* the aqueous cleavage of the Si-C bond of SiF3-CH2CH2SiH3 (a cluster model of SiC or SiCO) by HF, 3 further explicit waters, etchant at 1 mol/L, associative path: ωB97M-V/SMD//B3LYP-D4 (remark: this method missed its lab check; the change with temperature is unreliable) activation free energy at 80 °C (largest rise from the reactants or any earlier minimum) 146.5 kJ/mol, log10 of the Eyring rate constant per bond (s⁻¹) at 80 °C and 1 M etchant -8.8
* Mo(110) with no preadsorbed species, band of the rock of CH3 bonded to C (mixed with the bend of CH bonded to two C and N; C-C stretch of CH3 bonded to C; the 2nd highest in wavenumber of 8 such; 4 modes per cell) at the reacting site after the step SiH3(NiPr2) → SiH3* + NiPr2*, computational cell 1.1 nm² in area: PBEsol (remark: not checked against measurements; the product may have lower forms) IIR per cell (E ⊥ surface) 0.2 km/mol
* bare (1-102) surface of α-Al2O3, ordered monolayer of the thiol C8H18S (R-SH → RS* + H*, R = octyl, H* on a surface anion), 1-molecule cell, 4.11 molecules/nm²: r²SCAN+rVV10 on rev-vdW-DF2 geometries (remark: not checked against measurements) reaction energy per molecule relative to the uncoated surface and gas-phase molecules (negative = favorable) -2.20 eV
* Si(001)-(2×1) with no spectator adsorbates around the reaction site, reaction GeCl3* → GeCl2* + Cl* (decomposition of an adsorbed fragment; the group's Cl moves to a surface Si atom that is two bonds from its site, and its Ge atom bonds to a surface Si atom that is two bonds from its site) at the two atoms of one dimer (Si-GeCl3 and Si-Cl), slab model with a 2.36 nm² lateral cell: HSE06-D3(BJ)//r²SCAN+rVV10 (remark: not checked against measurements; the surface rearranged as it relaxed) reaction energy into the product at the optimal site identified -1.17 eV
* initially bare α-MoO3(010) slab carrying 3.1 adsorbed HBr per nm², removal of one surface atom as H2O(g), periodic surface cell, 1.29 nm² in area: r²SCAN+rVV10 (remark: not checked against measurements; a rebuilt layer, which a real surface needn't reach; an upper bound; the slab may be too thin) E_rem, lowest value among the sites found, any ligands sourced from the surface 1.49 eV
* reaction Cu(cyclo[CH2CH2CHCHCH2CHCHCH])* → Cu* + cyclo[CH2CH2CHCHCH2CHCHCH]* on Al/Cu-terminated η2-CuAl(001) (axes b < c < a): RPBE//rev-vdW-DF2 (remark: this method puts whole depositions too far uphill) reaction energy at infinite separation of the adsorbed species 0.15 eV
* interstitial-type O defect near the boundary of non-crystalline HfO2 on non-crystalline InGa3Zn2O8, a-HfO2 side, 3.1 Å from interface 1, nearest neighbors 1 Hf and 2 O (q = +2), 4 Hf (q = -2): HSE06 (remark: one site in one model; the defect moves or rebonds away from this site; this method missed its lab check) ε(+1/0) − E_VBM, a-InGa3Zn2O8 1.79 eV, trap depth below the conduction band of amorphous InGa3Zn2O8, +1/0 transition 1.07 eV, ε(+1/0) − E_VBM, a-HfO2 1.27 eV, trap depth below the conduction band of amorphous HfO2, +1/0 transition 4.29 eV
* reaction Ta(NH2)Cp2* → Ta(NH2)(Cp)* + (Cp)* on N-terminated ε-TaN(10-11): RPBE//rev-vdW-DF2 (remark: this method puts whole depositions too far uphill) reaction energy at infinite separation of the adsorbed species -0.71 eV
* layered hexagonal phase of ZnO with a cadmium cation fraction of 8.33%, constrained to stay flat, Zn44Cd4O48 SQS supercell, one configuration, coherent with wurtzite (0001) at -1% biaxial strain: r²SCAN+rVV10 effective coordination of Zn atoms 3.3, average length of bonds to Zn 1.900 Å, effective coordination of Cd atoms 4.1, average length of bonds to Cd 2.148 Å, effective coordination of O atoms 3.2, average length of bonds to O 1.911 Å
* abstraction reaction CH3 + Al(N(CH3)2)3 → Al(CH3NCH2)(N(CH3)2)2 + CH4 (gas phase): r²SCAN-D4//ωB97X-D3(BJ) reaction enthalpy ΔHr (298 K) -59.3 kJ/mol
* single-layer NbOI2-type NbOFCl with F up and Cl down, antipolar form with alternate rows of cells pointing opposite ways, on the polar phase's lattice: PBEsol (remark: not checked against measurements) energy change on going from the polar form to this one -1 meV per 8-atom cell
* the reaction IrF* → Ir* + F* on Al/Ir-terminated IrAl(110) precovered with 15.6 Al per nm², 1.02 nm² cell: RPBE//rev-vdW-DF2 (remark: this method puts whole depositions too far uphill; the surface itself rearranges) reaction energy at infinite separation of the adsorbed species -0.76 eV
* scission of surface-bound CCF2 into surface-bound CF2 and a carbon adatom on Rh(100): rev-vdW-DF2 TS bond distance of the cleaving C–C bond 2.00 Å, magnitude of the imaginary frequency at the transition state in the rigid-slab approximation 509 cm-1, Bader charge on the adsorbate in the transition state (net) -0.55 e, ZPE correction to the forward barrier -0.06 eV
* Si0.5Ge0.5(100)-(2×1):H, one H per dimer atom, with an Cl areal density of 4.9 nm⁻² replacing H, recoil ejection of SiCl from the surface, 1.22 nm² cell, 0 K, initial velocity along the outward normal given to the whole SiCl unit, which is anchored by 3 Si-Ge bonds and whose Si sits 2.03 Å below the top atom: r2SCAN (remark: Bader's method divides the host's own bonds unreliably) pre-recoil Bader charge QB of the Si that receives the kick 1.00 e, avg. Bader charge (bonded Ge neighbors, pre-kick) -0.11 e
* solid FePb2(hfac)6, molecular crystal, space group P-1, 1 formula unit per primitive cell, an ordered model of a disordered crystal: r²SCAN+rVV10//rev-vdW-DF2 (remark: the same calculation in rev-vdW-DF2 missed its lab check on differences between like compounds; melting and decomposition are ignored; a very soft mode may overstate the entropy and pressure) log10 vapour pressure (Pa) at 25 °C -20.3, log10 vapour pressure (Pa) at 175 °C -5.8, log10 vapour pressure (Pa) at 225 °C -2.9, log10 vapour pressure (Pa) at 275 °C -0.6, T_sub(P_vap = 1 Torr) 622 K
* wurtzite gallium(III) nitride (space group P63mc), Ga-site Al complexed with Ga-site Be, net spin moment: 1 μB for charge 0, 0 μB for charge -1: HISS (remark: such barriers missed their lab check, and real ones can be far lower) classical electron capture barrier at charge 0 from the configuration coordinate diagram 1.88 eV
* reaction TiCpCl3* → TiCl3* + (Cp)* on Al-terminated Al3Ti(110) precovered with 7.1 CH3 per nm², slab area 1.4 × 10⁻¹⁴ cm² per cell: optB88-vdW//rev-vdW-DF2 (remark: the same calculation in rev-vdW-DF2 missed its lab check on clean surfaces' barriers; the layer has a lower arrangement that the search missed; the program warned about an electronic state; the layer rearranges into a lower form than its reference; the search may have missed a lower arrangement of the layer; the layer is metastable; only an estimate, as no saddle converged) transition-state energy referenced to the vapour-phase reactant 3.13 eV
* the aqueous cleavage of the Cd-Se bond of Cd(OH)(H2O)2-SeH (a cluster model of CdSe) by HCl, 3 further explicit waters, etchant at 1 mol/L, its parts already together, a path on which the metal first binds the new group: LC-ωPBE-D3(BJ)/SMD//B3LYP-D4 (remark: this method missed its lab check; the metal has fewer neighbors than in many solids, so may react far more easily than its film; the metal may hold too few waters; ωB97M-V's barriers on metals are below measured ones) activation free energy at 25 °C (largest rise from the reactants or any earlier minimum) 49.1 kJ/mol, log10 k (Eyring, per bond, k in s⁻¹, 25 °C, 1 M preassociated etchant) 4.2
* hexagonal wurtzite ZnO(0001) hydroxylated to 5.6 bridging OH per nm², etch step *Zn + *OH + HCl(g) + H2O(g) → *Zn-Cl + H2O(g) + H2O(g) (HCl turning OH into H2O, with H2O as the proton's relay), simulation box with 1.08 nm² in-plane area: HSE06-D3(BJ)//r²SCAN+rVV10 (remark: the polar slab has an unscreened field) computed thin-slab energy gap before the reaction step, taking surface states into account 2.83 eV, E_HOMO (slab, before reaction, vs. vacuum) -5.01 eV, slab conduction band minimum (CBM) including surface states, relative to vacuum, before reaction -2.18 eV
* Al3O3N in the amorphous state, one Kr atom: rev-vdW-DF2 on r²SCAN+rVV10 geometries (remark: not checked against measurements; a learned potential made the glass; in some cells a lower path may be missing, or what the saddle joins is unconfirmed, or the top is approximate, as no saddle converged, or the gas only turns or shifts at the saddle, or one of the path's saddles is unconfirmed, so the barrier may be too low) median of ETS − E_gas for permeation over 5 cells (TS: highest point of the easiest path through the glass, gas: free-gas reference state) 6.82 eV, energy barrier for diffusion along the easiest path through the glass (highest point minus lowest-energy site, median of 5 supercells) 4.35 eV
* non-crystalline In-Ga oxide of metal composition In:Ga = 1:2, In atom (neighbours O at 2.04, 2.07, 2.14, 2.18 and 2.38 Å; nearest metal Ga at 2.91 Å; 3.25 Å from the defect) at an O vacancy (charge +2; the missing O was bonded to 1 In and 2 Ga; nearest metals Ga at 2.1 Å, Ga at 2.4 Å, Ga at 2.8 Å, In at 3.2 Å and Ga at 3.4 Å): r²SCAN ΔSCF (remark: not checked against measurements; a learned potential made the glass; includes a lasting rearrangement of the glass; without the cell's charged background, about 0.2 eV higher per unit of positive charge) ΔEB(In 3d) with respect to the pristine-film In average 0.40 eV
* non-crystalline In-Zn oxide of metal composition In:Zn = 1:3, O atom (bonded to 4 Zn; 3.08 Å from the defect) at interstitial H (charge -1; as a hydroxyl; nearest metals Zn at 2.3 Å, Zn at 2.5 Å, Zn at 2.7 Å, In at 2.7 Å and In at 2.7 Å): r2SCAN (remark: such values missed their lab check; a learned potential made the glass; it may ionize in a larger cell; metals trap two of the electrons, and in HSE06 such forms are almost never as stable as charge +1) ¹⁷O C_Q -2.01 MHz, asymmetry parameter η of the electric field gradient tensor 0.68
* bare (110)-oriented tantalum surface, ordered monolayer of the carboxylic acid C12H25NO2 (R-COOH → RCOO* + ½ H2, R = 11-aminoundecyl), 1-molecule cell, 4.35 molecules/nm²: optB88-vdW on rev-vdW-DF2 geometries (remark: not checked against measurements; a carboxylate has bent over, and binds through its carbon too) reaction energy per molecule relative to the uncoated surface and gas-phase molecules (negative = favorable) -4.65 eV
* non-crystalline In-Ga oxide of metal composition In:Ga = 2:1, O atom (bonded to 2 In and 1 Ga; 3.87 Å from the defect) at an O vacancy holding one H (charge -1; as H on metal; the missing O was bonded to 2 In and 2 Ga; nearest metals In at 1.9 Å, Ga at 2.1 Å, In at 2.2 Å, Ga at 2.3 Å and Ga at 3.4 Å): HSE06 on r²SCAN geometries (remark: such values missed their lab check; a learned potential made the glass; it may ionize in a larger cell; metals trap two of the electrons, and in HSE06 such forms are almost never as stable as charge +1; includes a lasting rearrangement of the glass) ¹⁷O C_Q 2.38 MHz